formula & system & theory & remark & result \\
\hline
NH$_{2}$/NH-terminated amorphous Si$_{3}$N$_{4}$ (4.3 NH$_{2}$/nm², 4.3 NH/nm²) & reaction [C5H7O2]* + Ru(EtCp)(dmpd) → dmpd* + [C5H7O2]Ru(EtCp) (Ru(EtCp)(dmpd) = (2,4-dimethylpentadienyl)(ethylcyclopentadienyl)ruthenium) at a full inhibitor layer of acetylacetone (enol) (bound by Hacac + NH2* → C5H7O2* + NH3; 3.4 per nm²), less one molecule per cell,, 1.16 nm² cell, gas at 10 Pa & transition-state theory on rev-vdW-DF2//r²SCAN+rVV10 & not checked against measurements; crowded by its periodic images; from a constrained structure, not a true saddle; its edge-sharing tetrahedra may be unusually reactive; one patch of a glass that a learned potential made; the slab has a lower form; with estimated vibrations & log10 of the first-order rate constant for reaction of the adsorbed species, in s⁻¹, at 250 °C -53.6 \\
a-SiO$_{2}$ slab with 4.1 surface OH per nm² & reaction WF6 → WF5* + F* at a full inhibitor layer of (dimethylamino)trimethylsilane (bound by SiMe3(NMe2) + H* → SiC3H9* + C2H7N; 2.8 per nm²), 1.45 nm² cell, gas at 10 Pa & transition-state theory on ωB97M-V//r²SCAN+rVV10 & not checked against measurements; from a constrained structure, not a true saddle; includes a rearrangement of the surface; one patch of a glass that a learned potential made; the slab has a lower form; with estimated vibrations & log10 of the first-order rate constant for reaction of the adsorbed species, in s⁻¹, at 400 °C 4.9 \\
bare ruthenium(0001) & reaction Ru(PhEt)(Et-chd) → Ru(PhEt)* + Et-chd* (Ru(PhEt)(Et-chd) = (1-ethyl-1,4-cyclohexadiene)(ethylbenzene)ruthenium) at a full inhibitor layer of aniline (bound by aniline → C6H6N* + ½ H2; 1.9 per nm²), 1.57 nm² cell, gas at 10 Pa & transition-state theory on rev-vdW-DF2//r²SCAN+rVV10 & not checked against measurements; an unconfirmed saddle; the inhibitors move aside, over an unknown barrier; with estimated vibrations & log10 of the first-order rate constant for reaction of the adsorbed species, in s⁻¹, at 250 °C -6.5 \\
a-HfO$_{2}$ slab with 6.7 surface OH per nm² & reaction O-[C3H9Si]* + Hf(NMe2)4 → O-Hf(NMe2)3* + [C3H9Si]NMe2 (Hf(NMe2)4 = tetrakis(dimethylamido)hafnium) at a full inhibitor layer of chlorotrimethylsilane (bound by SiMe3Cl + H* → SiC3H9* + HCl; 2.5 per nm²), less one molecule per cell,, 1.19 nm² cell, gas at 10 Pa & transition-state theory on rev-vdW-DF2//r²SCAN+rVV10 & not checked against measurements; from a constrained structure, not a true saddle; one patch of a glass that a learned potential made; other bonds change too; with estimated vibrations & log10 of the first-order rate constant for reaction of the adsorbed species, in s⁻¹, at 250 °C -2.4 \\
a-Al$_{2}$O$_{3}$ slab with 7.2 surface OH per nm² & reaction Hthd → thd* + H* (by O-H scission; Hthd = 2,2,6,6-tetramethyl-3,5-heptanedione (enol)), 2.22 nm² cell, gas at 10 Pa & transition-state theory on rev-vdW-DF2//r²SCAN+rVV10 & this method missed its lab check on sticking probabilities; one patch of a glass that a learned potential made; the slab has a lower form; with estimated vibrations & log10 of the first-order rate constant for reaction of the adsorbed species, in s⁻¹, at 250 °C 4.2 \\